Q: What does PET-OMat-S (machine-learned potential) give for a (10-10)-oriented MgZn2-type CeOs₂ surface (slab thickness = 4.6 Å)?
A: The E_surf is 1.72 J/m^2.

Task: estimate the r²SCAN result for a (110)-oriented TiMnRh₂ surface (#123) (slab thickness = 8.7 Å) (remark: doubtful: it includes the strain energy of another functional's geometry).
Answer: E_surf 2.09 J/m^2